Calculated properties

Task: estimate the r2SCAN molecular dynamics result for the recoil ejection of HF from the surface of β-Si3N4(0001) bearing 6.0 NH2/nm² and 6.0 NH/nm², then modified with 1.3 added HF/nm² (centre-of-mass kick of 1.511 eV on HF away from the surface along its normal, not covalently bonded, F lying 0.94 Å below the highest atom, 1.50 nm² cell, 0 K, single run) (remark: may be off, as the trajectory didn't conserve energy well).
Answer: sum of the sphere-projected local magnetic moments on the HF at 14.8 fs 0.00 Bohr magnetons, sum of the sphere-projected local magnetic moments on the HF at 29.8 fs 0.00 Bohr magnetons, sum of the sphere-projected local magnetic moments on the HF at 46.3 fs 0.00 Bohr magnetons, sum of the sphere-projected local magnetic moments on the HF at 65.78 fs 0.00 Bohr magnetons, sum of the sphere-projected local magnetic moments on the HF at 88.13 fs 0.00 Bohr magnetons and sum of the sphere-projected local magnetic moments on the HF at 113.03 fs 0.00 Bohr magnetons

Q: What does r2SCAN on r2SCAN+rVV10 geometries give for a surface O atom (bonded to 2 Hf, and to Hf of the adsorbate; 0.1 Å above the adsorbate-free surface's top heavy atom) beside intact adsorbed HfI4 on bare (-111) surface of monoclinic HfO2 (adsorption density 0.76 nm⁻²)?
A: The ground-state partial charge on O from Bader analysis is -1.28 e and the QTAIM charge of O in the presence of the core hole, including the hole's charge is -0.79 e.

Q: What does GGA-PBEsol give for interstitial N next to a vacancy of Si in Pt2Si [I4/mmm] (in a hole beside the vacant site) (remark: not checked against measurements)?
A: The formation energy relative to that of off-center N on Si's site is -0.33 eV, the formation energy above that of the most favorable N site, at the Pt-rich extreme where the formation energy of a native defect falls to zero is 0.00 eV, the formation energy above that of the most favorable N site, at the Si-rich extreme where the formation energy of a native defect falls to zero is 4.38 eV and the defect formation energy relative to the lowest-energy N site, with chemical potentials halfway between their extremes is 2.06 eV.

Q: What does r2SCAN ΔSCF give for the metal atom (of those within 4 Å) whose 1s level changes most at interstitial H (charge +1) in a-InGaO (In:Ga = 1:1) (remark: not checked against measurements; a learned potential made the glass; without the cell's charged background, about 0.2 eV higher per unit of positive charge; some sites include a lasting rearrangement of the glass)?
A: The lowest In 3d chemical shift from the mean indium binding energy in the defect-free film (19 sites where the atom is indium) is -0.32 eV, the In 3d chemical shift with respect to the average In 3d binding energy in the defect-free film, highest of 19 sites where that atom is indium is 0.73 eV, the mean In 3d core-level binding-energy shift over the 13 sites bonded to 5 O (relative to the In mean in the defect-free film) is 0.37 eV and the mean In 3d core-level binding-energy shift over the 5 sites bonded to 6 O (relative to the In mean in the defect-free film) is 0.13 eV.

Task: estimate the ωB97M-V//ωB97X-D3(BJ) result for the gas-phase dissociation SiCpF2⁻ → SiCpF + F⁻ (remark: not checked against measurements).
Answer: ΔE_diss(0 K) 3.16 eV

Task: estimate the GGA-PBEsol result for the band of the scissor of NH2 bonded to Hf (2 modes per cell) at the reacting site after the step N-H* + N-Hf(NH2)3* → (N)2Hf(NH2)2* + NH3 (earlier: HfCl4 binds at N-H and loses Cl as HCl, then NH3 replaces the grafted group's Cl with NH2, releasing HCl (three times)) on (10-10) surface of AlN with one NH2 group bonded to each outermost aluminum and one hydrogen atom to each outermost nitrogen (simulation cell of 0.9 nm²) (remark: the product may have lower forms).
Answer: intensity-weighted centroid of the harmonic frequencies 1459 cm^-1

Task: estimate the r²SCAN result for H diffusion along the coincidence interface of Ru(0001) with Ti(0001) (matched at 16:13 surface cells, rotated by 13.9°, Ti strained by 2.2% and 2.2%) (remark: this method missed its lab check; an idealized interface; the defect probably lies lower away from the interface).
Answer: H interstitial migration barrier along [2-1-10] 0.48 eV and H interstitial migration barrier along [01-10] 0.48 eV

Task: estimate the B3LYP-D4/C-PCM result for the oxidation of the Si–C bond in Si(OSiH3)(OH)2-CH3 (a cluster model of a low-k organosilicate dielectric) by aqueous H2O2 (3 additional explicit water molecules, 1 M etchant, stepwise oxidation) (remark: this method missed its lab check).
Answer: ΔG(lower → upper point) at T = 25 °C using the barrier-determining pair from ωB97M-V 157.7 kJ mol⁻¹

Q: What does r²SCAN give for a freestanding NW (wire axis ∥ [110], D = 0.42 nm) of cubic TaC [No. 225] (4 atoms per unit cell, composition Ta2C2) (remark: magnetic here, unlike the bulk, perhaps spuriously)?
A: The maximum atomic magnetic moment is 0.45 Bohr magnetons, the minimum local magnetic moment (negative if antiparallel to the largest) is -0.05 Bohr magnetons and the signed sum of atomic magnetic moments in the 4-atom cell is 0.80 Bohr magnetons.

Task: estimate the ωB97M-V//r2SCAN+rVV10 result for the ligand transfer F* + Ga(CH3)3 → CH3* + GaF(CH3)2, which hands CH3 to a top Hf atom (originally bonded to 6 F) on amorphous HfF4 (1.39 nm² cell) (remark: r2SCAN+rVV10 missed its lab check on barriers; a higher saddle may lie on the way; one site of one small amorphous model).
Answer: activation energy from the adsorbed state 0.02 eV, E_TS relative to the separated reactants -0.88 eV and backward barrier from the adsorbed product state 0.05 eV

Task: estimate the HSE06 on r2SCAN+rVV10 geometries result for polar orthorhombic (Pca21) Hf0.5Zr0.5O2 with Sr on 6.25% of the cation sites and compensating vacancies on 3.12% of the O sites (biaxially strained (-2%) (001) film, single Hf15Zr15Sr2O62 SQS, coherent polarization reversal by exchange of the polar and nonpolar spacer layers).
Answer: calculated VBM–CBM gap (at the transition state) 5.21 eV

Task: estimate the RPBE//rev-vdW-DF2 result for Mo(C6H6) adsorbed on Mo(321) precovered with 16.2 O per nm² (1.11 nm² cell) (remark: the same calculation in rev-vdW-DF2 missed its lab check on clean surfaces; an adsorbed state may be short-lived; an adsorbate's ring lies on the surface, and has nearly left its metal; it binds differently on the clean surface).
Answer: change in adsorbate binding energy from the clean surface (positive = weakened, negative = strengthened) 0.15 eV

Q: What does rev-vdW-DF2 on r2SCAN+rVV10 geometries give for the reaction Nb-O + H2S → Nb-SH + H-O of one molecule with one Nb-O bond in amorphous phase of Nb2O5 (single typical site: bond length 1.94 Å, Nb under attack with 7 O neighbors, departing O with 2 Nb neighbors and a bond angle of 166°) (remark: not checked against measurements; a learned potential made the glass; the search is unsure in glasses with a metal)?
A: The encounter complex energy relative to the infinitely separated molecule and glass is 0.47 eV.

Q: What does RPBE//r2SCAN+rVV10 give for the reaction O-H* + O-Y(MeCp)2* → (O)2Y(MeCp)* + MeCpH (later ligand exchange; following O-H* + Y(MeCp)3 → O-Y(MeCp)2* + MeCpH; the grafted Y is bonded to one O and one OH of the surface) on amorphous SiO2 with a surface OH density of 4.1 nm⁻² (simulation cell of area 1.45 nm²) (remark: not checked against measurements; one patch of a glass that a learned potential made)?
A: The energy of the separated products relative to the initial state is 0.57 eV, the energy of reaction to the separated products at the best site found is 0.57 eV, the energy change to the adsorbed products, before desorption is 0.21 eV and the gaseous product desorption energy is 0.36 eV.

Task: estimate the r2SCAN with half a core hole result for a hydroxyl's O at interstitial H (charge +1) in amorphous mixed oxide of indium, gallium and zinc in the atomic proportions 5:1:6 (remark: such values missed their lab check; a learned potential made the glass; some sites aren't minima in HSE06; some sites include a lasting rearrangement of the glass).
Answer: 1σ width of the distribution of O K-edge absorption centroid shifts over 30 sites 0.23 eV, ⟨ΔE_centroid⟩ (O K-edge XAS, same atom with defect minus without, mean over the 11 sites bonded to 2 In and 1 Zn) 1.42 eV, shift of the O K-edge absorption centroid relative to the same atom without the defect, mean over the 7 sites bonded to 3 In 1.58 eV and ⟨ΔE_centroid⟩ (O K-edge XAS, same atom with defect minus without, mean over the 8 sites bonded to 1 In and 2 Zn) 1.41 eV

Q: What does r2SCAN+rVV10 give for a Si dangling bond (backed by three O) near the interface of SiO2 on Si(001) (model 3) (3.6 Å into the amorphous SiO2 from interface 2, total charge 0, reaction: Si• + H2O → Si-OH + H) (remark: one path at one site in one model; the bonds that change differ from those named; not checked against measurements)?
A: The transition-state energy relative to the isolated neutral dangling bond and gas-phase H2O is -0.22 eV.

Q: What does r2SCAN+rVV10 give for one Ar atom in amorphous phase of GeSe (at one cell's bottleneck, in a ring of 7 Ge and 6 Se atoms, centred 2.15 Å from the nearest atom of the undisturbed glass, closest contact Ar to Ge 2.80 Å, at the transition state) (remark: a learned potential made the glass; bonds of the glass change)?
A: The Bader atomic charge Q(Ar) is -0.08 e, the Δr_max of the host atoms is 1.15 Å and the deformation energy of the glass is 1.38 eV.

Q: What does r2SCAN on r2SCAN+rVV10 geometries give for an N atom (in C9H17N2Zr; bonded to 2 C and Zr, and to Ti of the surface) of reacted ZrCp(NMe2)3 (split into C9H17N2Zr (on Si and Ti) and C2H6N (on Ti)) on bare C54-phase TiSi2(001) (adsorption density 0.64 nm⁻²) (remark: the thin slab distorts; the surface is metastable, as it has a lower form; other products may be lower)?
A: The ground-state partial charge on N from Bader analysis is -1.30 e, the QTAIM charge of N in the presence of the core hole, including the hole's charge is -1.22 e and the gain in QTAIM electron population of the adsorbate due to the core hole (exaggerates the charge transfer) is 0.59.

Q: What does ωB97M-V/C-PCM//B3LYP-D4 give for aqueous Hf-O scission with HF2⁻ as the etching species (Hf(OH)3-OHf(OH)3 cluster for HfO2) (microsolvated by 6 extra waters, 1 mol/L etchant, metal binds the entering ligand first) (remark: this method missed its lab check; the change with temperature is unreliable; the metal has fewer neighbors than in many solids, so may react far more easily than its film; the metal may hold too few waters; ωB97M-V's barriers on metals are below measured ones; forms with a further bridge, which can be much lower, were left out)?
A: The log₁₀(k_TST/s⁻¹) per bond (80 °C, [etchant] = 1 M) is 4.1.

Q: What does harmonic transition-state theory on RPBE//rev-vdW-DF2 give for the surface reaction AlH2(hfac)(ads) → AlH2(ads) + hfac(ads) on Cu(111) (hfac: hexafluoroacetylacetonate) (remark: DFT didn't follow the whole path)?
A: The log10 of the site-normalized backward rate constant in s⁻¹ at unit coverages, 300 °C is 12.5 and the log10 of the reactive uptake coefficient per gas-surface collision at T = 300 °C is -19.6.

Task: estimate the RPBE on r2SCAN geometries result for Pd solute in trigonal Nb2N [No. 162] (chemical-potential range limited by precipitation of the pure elements or by vacancies forming spontaneously, without other compounds as competing phases) (remark: not checked against measurements; a lower, disordered structure isn't counted; this route is in doubt).
Answer: Nb-rich equilibrium activation enthalpy of interstitial diffusion, with its most stable site as the zero of energy 4.03 eV and N-rich equilibrium activation enthalpy of interstitial diffusion, with its most stable site as the zero of energy 5.25 eV

Task: estimate the LAK ΔSCF on r2SCAN geometries result for an O atom (neighbours Ga at 1.81 Å (which has 4 O), Zn at 1.92 Å (4 O), Ga at 1.95 Å (5 O)) in a-GaZnO (Ga:Zn = 1:1) (quenched sample no. 4, free of defects) (remark: not checked against measurements; a learned potential made the glass).
Answer: O 1s chemical shift in binding energy, referenced to the average of all O sites in the defect-free film -0.01 eV

Task: estimate the r²SCAN result for S on C's site next to S on C's site in 4H-SiC [P63mc] (4H polytype, charge 0, on the C site with 4 Si at 1.89 Å and the C site with 4 Si at 1.88 to 1.90 Å) (remark: such values missed their lab check).
Answer: initial-state chemical shift of the C 1s binding energy with respect to the defect-free host, averaged over 2 atoms located 2.7 Å from the center of the defect 0.11 eV, initial-state chemical shift of the C 1s binding energy with respect to the defect-free host, averaged over 2 atoms located 2.8 Å from the center of the defect -0.01 eV, initial-state C 1s core-level binding energy shift relative to the pristine crystal for an atom 3.5 Å from the defect center 0.27 eV, initial-state C 1s core-level binding energy shift relative to the pristine crystal for an atom 3.9 Å from the defect center -0.07 eV, initial-state C 1s core-level binding energy shift relative to the pristine crystal for an atom 4.2 Å from the defect center 0.25 eV and initial-state C 1s core-level binding energy shift relative to the pristine crystal for an atom 4.7 Å from the defect center 0.28 eV

Task: estimate the optB86b-vdW result for a bilayer of GaSe-type GaInS2 (S-In-Ga-S from the bottom) on GaSe-type GaInS2 (S-Ga-In-S from the bottom) sliding from AbbA BccB to AbbA CaaC stacking (sites lettered from the bottom, anions in capitals) (remark: not checked against measurements; this method probably binds layers somewhat too strongly).
Answer: binding energy between the layers 19.23 meV/Å², sliding energy barrier 15.08 meV per unit cell and activation energy per unit area for layer sliding 1.256 meV/Å²

Q: What does PW6B95-D3(BJ)//ωB97X-D3(BJ) give for the product-side complex of the gas-phase protolysis Ti(CH3CH(CH3)O)4 + HCOOH = Ti(CH3CH(CH3)O)3(HCOO) + CH3CH(CH3)OH (spin multiplicity 1) (remark: not checked against measurements)?
A: The ΔH(298 K) relative to separated reactants is -64.0 kJ mol⁻¹.

Task: estimate the r2SCAN+rVV10 on rev-vdW-DF2 geometries result for an ordered monolayer of the phosphonic acid C11H25O4P (R-PO(OH)2 → RPO3H* + ½ H2, R = 11-hydroxyundecyl) on (111) face of bare aluminum (1-molecule cell, 3.63 molecules/nm²) (remark: not checked against measurements; a thicker slab binds a little more weakly).
Answer: monolayer formation energy per molecule from the uncoated substrate and the vapor (negative values favorable) -3.43 eV

Task: estimate the r2SCAN with HSE06 band edges result for interstitial Mn in ZrSiO4 [I41/amd] (in the growth that favours it most, with chemical potentials relative to the elements of -0.03 eV for Mn) (remark: a lower state may be missing; not checked against measurements).
Answer: energy of defect formation with the Fermi level at the gap centre 2.03 eV

Task: estimate the LDA result for a (001) rs-MgO/rs-ZnO SL (layering 1/1 (cation planes), stress-free, SG P4/mmm, pseudocubic frame with a ≤ b, single-domain, 0 K, clamped lattice) (remark: not checked against measurements; r2SCAN+rVV10 misses the rise in permittivity seen in real (Be,Mg)O films).
Answer: dielectric constant κ normal to the layers, averaged over the field range ±1 MV/cm 14.8, field-induced out-of-plane polarization at 1 MV/cm 1.22 μC/cm2 and volumetric energy density on charging to 1 MV cm⁻¹ perpendicular to the layer planes 0.61 J/cm³

Q: What does rev-vdW-DF2//r2SCAN+rVV10 give for the ligand transfer Cl* + HBr → Br* + HCl, which hands Br to a top Ni atom (originally bonded to 5 Cl) on (10-14) facet of NiCl2 (cell area 1.44 nm²) (remark: not checked against measurements; includes a rearrangement after desorption)?
A: The E_des of the gaseous product is -0.79 eV.

Task: estimate the TASK on r2SCAN+rVV10 geometries result for antimony-doped 2H-MoS2 (P63/mmc) at a doping level of 7.7×10²⁰ atoms/cm³ (2.08% S-site substitution) (layered bulk, neutral dopants in a periodic supercell, undoped r2SCAN+rVV10 lattice parameters, without SOC) (remark: not checked against measurements; the band edge that is followed isn't the host's outermost in this method).
Answer: calculated band gap E_g of the undoped host 1.225 eV

Q: What does r²SCAN give for one excess Ge atom in orthorhombic ZrSi2 [No. 63] (occupying a Si site after displacing its Si atom)?
A: The partial charge on germanium from Bader analysis is -0.63 e, the local magnetic moment on Ge is 0 Bohr magnetons, the relaxation volume is 17.6 Å³, the closest Ge-Si contact is 2.51 Å and the closest Ge-Zr contact is 2.81 Å.

Task: estimate the r²SCAN result for cubic RuSi [No. 221] (isotropic in-plane tensile strain, (111) orientation, out-of-plane lattice spacing optimized).
Answer: in-plane Cauchy stress (σ_1 + σ_2)/2 under 0.8% biaxial strain 2.49 GPa, in-plane Cauchy stress (σ_1 + σ_2)/2 under 2% biaxial strain 6.43 GPa and in-plane Cauchy stress (σ_1 + σ_2)/2 under 4% biaxial strain 13.1 GPa